DFT results

tetragonal Cu6 Ir1 Pt1 (space group P4/mmm) by MS-B86bl (remark: doubtful: it includes the strain energy of another functional's geometry) → formation energy per atom 0.00 eV atom⁻¹
monoclinic ordered In0.75Ga0.25Se0.75S0.25 (space group Cm), +1.5% uniaxial strain along [001] by DFT (LDA) → mean atomic volume 26.4 A^3/atom
tetragonal Al1 Cu2 Ni1 (space group I-4m2) by WC → mean atomic volume 11.7 A^3/atom
LaCo2B2 (space group I4/mmm), -2% biaxial strain in the (001) plane by DFT (r2SCAN) → a-axis length 3.509 angstrom, c 10.47 angstrom, crystal density 7.172 g/cm^3, average distance from each atom to its closest neighbor 2.172 angstrom, shortest La–neighbor distance in the first coordination shell 3.038 angstrom, longest La bond length in the first coordination shell 3.509 angstrom; vs experiment: unstrained LaCo2B2 (ThCr2Si2 type, I4/mmm): a = 3.61, c = 10.2 Å (polycrystal, powder X-ray diffraction)
orthorhombic In1 S4 Sb1 Zn1 (space group Imma) by PET-MAD-S 1.6+D3(BJ) (machine-learned potential) → mean atomic volume 22.2 A^3/atom
antiperovskite Sr3SnO (space group Pm-3m) by r²SCAN+D3(BJ) (remark: doubtful: the gap is so narrow that the bands may be crossed or inverted) → theoretical energy gap 0.06 eV
monoclinic B1 Ga3 N1 Sb3 (space group Cm) by hybrid DFT (HSE06) → near-Fermi-level density of states (DOS, window half-width ≈ 0.2 eV) 0.161 states/eV per atom
orthorhombic Al1 Co4 Ga2 Ge1 (space group Pmmm) by DFT (r2SCAN) → near-Fermi-level density of states (DOS, window half-width ≈ 0.4 eV) 0.416 states/eV per atom, spin polarisation near the Fermi level 26.29 %, highest phonon frequency at q = 0 for the cell used in the calculation 356.0 cm⁻¹, maximum site-projected spin moment 0.695 μB
trigonal Se6 Ti2 Zr1 (space group P-3m1), -1.2% uniaxial strain along [1-100] by rVV10 (remark: without LO-TO splitting) → top zone-centre optical mode 277 cm⁻¹
CaZn3O4 (space group R-3m) by DFT (PBEsol) (remark: doubtful) → mh* (harmonic average over directions) 0.872 m₀
tetragonal Bi3 O2 S3 (space group I4/mmm), +3% uniaxial strain along [100] by PET-OMAD-S+D3(BJ) (machine-learned potential) → energy relative to the unstrained structure 4.310 meV/atom, uniaxial stress (+ tensile, − compressive) 2.379 GPa
V2Cu (space group Fmmm), on the lattice of V2Pd by PET-MAD-S 1.6 (machine-learned potential) (remark: doubtful: it relaxed to a cell whose proportions differ from the given one's by over 8%) → frequency of the lowest Γ-point optical mode (negative values denote imaginary frequencies) 78.85 cm⁻¹